Computed values

orthorhombic Ti6V6MnCu2 intermetallic (space group Fmmm, no. 69) by r2SCAN → Cu–neighbour distance averaged over the 8 closest atoms 2.651 angstrom
orthorhombic Ti6V6Mn2Cu intermetallic (space group Fmmm, no. 69) by r2SCAN → Cu–neighbour distance averaged over the 8 closest atoms 2.643 angstrom
orthorhombic Ba2Pt4Cu5Au intermetallic (space group Cmmm, no. 65) by r2SCAN → Cu–neighbour distance averaged over the 8 closest atoms 2.680 angstrom